{"compound": "complex of one oxygen vacancy and 2 hydrogen atoms near the a-HfO2/a-In2O3 interface", "system": "z = 5.4 Å into amorphous HfO2, with z = 0 at interface 1", "method": "HSE", "remark": "one site in one model", "total spin moment in charge state +1 [μB]": 1, "largest local magnetic moment by Hirshfeld analysis, on Hf, charge state +1 [μB]": 0.44}
{"compound": "rutile TiO2 with 1 Zn for Ti and 1 W for Ti in 8 formula units", "system": "lowest arrangement found, stress-free, space group Cm, the ideal rutile cell's axes a ≤ b", "method": "PBEsol on r2SCAN+rVV10 geometries", "remark": "this method missed its lab check; functionals give different space groups", "high-frequency dielectric constant along a": 6.89, "high-frequency dielectric constant along b": 6.89, "high-frequency dielectric constant along c": 7.39}
{"compound": "neutral Ni atom interacting with a neutral Cs atom in vacuum", "system": "most stable electronic state found", "method": "scalar-relativistic r2SCAN", "energy of the HOMO with the atoms 2.2 Å apart [eV]": -2.78}
{"compound": "bare Mo(110) surface relative to amorphous SiO2 with 4.1 OH nm⁻²", "system": "initial uptake of Mo(CO)6 after the inhibitor butylphosphonic acid (100 Pa; a full layer wherever it stays), precursor gas at 10 Pa", "method": "transition-state theory on r2SCAN+rVV10 (no better than guessing on published processes)", "remark": "this method missed its lab check on sticking probabilities; first steps on ideal surfaces, not a film's selectivity; one patch of a glass that a learned potential made; the slab has a lower form; this approach missed its lab check on selectivity; uptake on Mo(110) may be too low; uptake on SiO2 may be too high", "orders of magnitude by which uptake on Mo(110) is faster than on SiO2 at 150 °C": -65.3, "orders of magnitude by which uptake on Mo(110) is faster than on SiO2 at 250 °C": -53.6, "orders of magnitude by which uptake on Mo(110) is faster than on SiO2 at 350 °C": -45.7}
{"compound": "pristine Mo(110)", "system": "reaction AlEt3 → AlEt2* + Et* (AlEt3 = triethylaluminium) at a full inhibitor layer of butanethiol (bound by BuSH → C4H9S* + ½ H2; 5.9 per nm²), less one molecule per cell,, 1.54 nm² surface unit cell, gas-phase pressure of 10 Pa", "method": "transition-state theory on optB88-vdW//r2SCAN+rVV10", "remark": "not checked against measurements; from a constrained structure, not a true saddle; the inhibitors move aside, over an unknown barrier; the top may be a constrained point on the way into the layer; with estimated vibrations", "lg(k/s⁻¹) for the reaction starting from the adsorbed state, 250 °C": -24.6}
{"compound": "gas-phase dissociative electron attachment e⁻ + WCp(NO) → WCp⁻ + NO", "method": "r2SCAN-D4//ωB97X-D3(BJ)", "remark": "not checked against measurements; a ground state's spin is unsure", "E_th (thermochemical, 0 K) [eV]": 3.49}
{"compound": "pristine Cu(111)", "system": "tetrakis(tert-butoxo)hafnium adsorbed on a full inhibitor layer of ethanol (bound by EtOH → C2H5O* + ½ H2; 4.7 per nm²), lateral cell area: 1.48 nm²", "method": "r2SCAN+rVV10", "remark": "the inhibitors move aside, over an unknown barrier", "shortest intermolecular H···H contact (molecule to inhibitor) [angstrom]": 2.18, "height of the precursor Hf atom above the topmost heavy atom of the undisturbed layer [angstrom]": 3.3, "net charge of the adsorbed molecule by Bader charge analysis [e]": -0.01}
{"compound": "amorphous InGaZnO4 quenched at 3 K/ps", "system": "O atom (neighbours Ga at 1.91 Å (which has 3 O), Ga at 1.99 Å (5 O), Zn at 2.04 Å (4 O), Zn at 2.09 Å (4 O); 2.94 Å from the defect) at an O vacancy (charge +1; the missing O was bonded to 2 Ga and 1 Zn; nearest metals Ga at 1.8 Å, Zn at 2.0 Å, Ga at 2.6 Å, Ga at 3.0 Å and Zn at 3.5 Å)", "method": "HSE06 on r2SCAN geometries", "remark": "a learned potential made the glass; this form is never the stable one in HSE06", "integrated s spin density within the atom's PAW sphere [electrons]": 0.006, "atomic p spin population (PAW sphere) [electrons]": 0.039}